DFT results

We ran ωB97M-V//ωB97X-D3(BJ) on the gas-phase dissociative electron attachment e⁻ + Htriaz → (CH3)2CHNN + NHiPr⁻ (parent molecule: 1,3-diisopropyltriazene) (remark: not checked against measurements) and found that its thermochemical onset at 0 K is 1.28 eV.
We ran B2GP-PLYP-D3(BJ)//ωB97X-D3(BJ) on the gas-phase dissociative ionization e⁻ + GeH3(NHMe) → GeH3⁺ + NHMe + 2 e⁻ (remark: not checked against measurements) and found that its thermochemical onset at 0 K is 11.19 eV.
We ran r²SCAN on the CsCl-type RhAl(110) / 4 atomic planes of hcp Ru(0001) / CsCl-type RhAl(110) junction (listed from the bottom up, matched at 5:10:5 surface cells, strained by up to 3.3%, close-packed rows parallel) (remark: this method missed its lab check; an idealized interface) and found that its W<sub>ad</sub> of the Ru/upper RhAl interface is 3.94 J/m^2.
We ran ωB97X-D3(BJ) on the gas-phase reaction Al(CH3CH(CH3)O)(CH3)2 + cyclo[NHSiH2NHSiH2] → Al(cyclo[NSiH2NHSiH2])(CH3CH(CH3)O)(CH3) + CH4 (second reactant: a molecular model of a silazane ring of two Si; surface modeled: silicon nitride) and found that its length of the newly formed Al–N bond in the first product is 1.78 Å, its MBO of the newly formed Al–N bond in product 1 is 1.10, its Hirshfeld charge of Al in the first product is 0.64 e, its length of the new hydrogen–carbon bond in the second reaction product is 1.10 Å and its H–C Mayer bond order in the second product (new bond) is 1.00.
When the product complex (PC) for the ligand exchange MoO<sub>2</sub>I<sub>2</sub>(g) + SiH(CH<sub>3</sub>)<sub>3</sub>(g) → MoH(O)<sub>2</sub>I(g) + SiI(CH<sub>3</sub>)<sub>3</sub>(g) (singlet) is calculated with ωB97X-D3(BJ), the Mo–I separation for the bond that undergoes scission in the reaction is 2.96 Å, the Mayer bond order of the Mo–I bond broken in the reaction is 0.48, the Si–H separation for the bond that undergoes scission in the reaction is 3.51 Å, the Mayer bond order of the Si–H bond broken in the reaction is 0.00, the r_Mo–H (bond formed during the reaction) is 1.69 Å and the molybdenum-hydrogen bond order from Mayer analysis for the bond that the reaction forms is 0.91.
When an O atom (neighbours Ga at 1.87 Å (which has 4 O), In at 2.10 Å (3 O), In at 2.22 Å (6 O), In at 2.56 Å (6 O); 4.02 Å from the defect) at an O vacancy holding one H (charge 0; as H on metal; the missing O was bonded to 2 In and 2 Ga; nearest metals Ga at 1.9 Å, Ga at 2.1 Å, In at 2.2 Å, In at 2.6 Å and Ga at 3.4 Å) in amorphous oxide of In and Ga in the atomic ratio 2:1 is calculated with LAK on r2SCAN geometries (remark: a learned potential made the glass; it may ionize in a larger cell; this form is never the stable one in HSE06), the site-projected s spin magnetisation (PAW sphere) is 0.005 electrons and the p component of the local spin magnetization in the PAW sphere is 0.047 electrons.
When gaseous CBr2I⁺ (singlet, cation of: dibromoiodomethyl radical) is calculated with ωB97X-D3(BJ), the center-to-ligand C-Br separation is 1.802 Å, the C–I distance is 1.998 Å, the Br-C-Br bond angle is 119 degrees and the ∠Br–C–I is 120 degrees.
When a C atom (bonded to 3 H and C; one of 2 alike) of intact adsorbed AlMe2(OiPr) on bare NiAl(110) (coverage 1.08 per nm²) is calculated with RPBE ΔSCF on r2SCAN+rVV10 geometries (remark: not checked against measurements), the core-level C 1s binding-energy shift (relative to C bonded to 3 H and C in gaseous AlMe2(OiPr), after adding the adsorbate-free surface's work function) is -1.03 eV.
We ran ωB97M-V without VV10//ωB97X-D3(BJ) on gaseous Mo(NtBu)2Cl2 (name: bis(tert-butylimido)dichloromolybdenum) and found that its electric dipole moment is 4.76 D.
When Cl occupying the oxygen site in amorphous 1:1:2 In-Ga-Zn oxide (mean over sites) is calculated with DD-PBE0 (remark: a learned potential made the glass; not checked against measurements; some of its traps are shallow in r2SCAN, and may ionise in a larger cell), the (+1/-1) charge transition level below the CBM is -0.42 eV.
We ran PBEsol on rescaled r2SCAN geometries on Br bound to a monovacancy in iridium in #225 (Br next to 12 Ir, including the vacancy's formation, Br taken from Br2 gas) (remark: not checked against measurements) and found that its solution energy without ZPE correction is 4.27 eV and its heat of solution with the ZPE correction calculated in r2SCAN is 4.27 eV.
We ran harmonic transition-state theory on RPBE//rev-vdW-DF2 on the dissociation step *CH<sub>3</sub>C(CH<sub>3</sub>)(O)NC(CH<sub>3</sub>)N → *CH<sub>3</sub>C(CH<sub>3</sub>)O + *CH<sub>3</sub>C(N)N on the (111) facet of Cu and found that its log10 of the forward rate constant in s⁻¹ at 200 °C is 4.0, its log10 of the forward rate constant in s⁻¹ at 300 °C is 5.7, its log10 of the forward rate constant in s⁻¹ at 400 °C is 6.9 and its log10(k<sub>rev</sub>/s⁻¹) at 300 °C, per site at unit coverages is 7.5.
We ran PBE0-D3(BJ)//ωB97X-D3(BJ) on gaseous Zn(CH2SiMe3)Cl (name: chloro(trimethylsilylmethyl)zinc) and found that its vertical ionisation energy (VIE) is 9.63 eV.
When BCl<sub>3</sub> on amorphous SiO<sub>2</sub> with 4.1 OH/nm² (coverage 0.69 per nm², intact) is calculated with r2SCAN+rVV10 (remark: one small patch, and a learned potential made the glass; the surface is metastable, as it has a lower form), the length of the shortest adsorbate-to-surface B-O bond is 1.53 Å, the min. d(H···Cl), H-bond with surface O-H as the donor is 2.31 Å and the largest change in boron-chlorine bond length on adsorption is 0.152 Å.
We ran r2SCAN-D4//ωB97X-D3(BJ) on the gas-phase dissociative ionization e⁻ + GaCl3(OMe2) → GaCl2(OMe2)⁺ + Cl + 2 e⁻ (remark: not checked against measurements) and found that its thermochemical onset at 0 K is 11.05 eV.
We ran r²SCAN on Co diffusing interstitially in c-boron nitride (path: the lowest for long-range travel, charge 0) (remark: a rival form or path lies close; not checked against measurements) and found that its migration volume (positive if pressure raises the barrier) is -1.0 Å3, its strain derivative of the migration barrier for biaxial strain in the (001) plane (tensile positive), minimum over orientations is 15 meV/%, its dE_m/dε for in-plane biaxial strain, (001) plane (ε > 0 in tension, max. over orientations) is 80 meV/%, its smallest signed change in migration barrier per unit tensile strain over all orientations, uniaxial stress along [110] is -105 meV/% and its largest (most positive) strain coefficient of the migration energy among orientations, under uniaxial tension along [110] is 186 meV/%.